DFT results

| Compound | Space group | Case | Method | Mean outward NN displacement Δr around the defect [angstrom] | Largest displacement magnitude among host-lattice atoms [angstrom] |
|---|---|---|---|---|---|
| ordered MoS₀.₇₅SeTe₀.₂₅ | P3m1, no. 156 | neutral Se antisite on the Mo site (site 3 of 4), supercell of 36 atoms | rev-vdW-DF2 | 0.150 | 0.217 |
| ordered W₀.₅Mo₀.₅S₁.₇₅Se₀.₂₅ | Pm, no. 6 | neutral S vacancy (site 3 of 7), supercell of 24 atoms | PBE+D3(BJ) | -0.029 | 0.054 |